DFT results

We ran GGA-PBEsol on cubic TiRh2In in Fm-3m, #225 (remark: without LO-TO splitting) and found that its top optical phonon is 205 cm⁻¹. We ran GGA-PBEsol on cubic tripotassium antimonide (remark: without LO-TO splitting) and found that its top optical phonon is 116 cm⁻¹. When rhombohedral potassium lanthanum sulfide in R-3m, #166 is calculated with GGA-PBEsol (remark: without LO-TO splitting), the top optical phonon is 239 cm⁻¹. When Al4PAs3 in I-42m is calculated with GGA-PBEsol (remark: without LO-TO splitting), the top optical phonon is 403 cm⁻¹.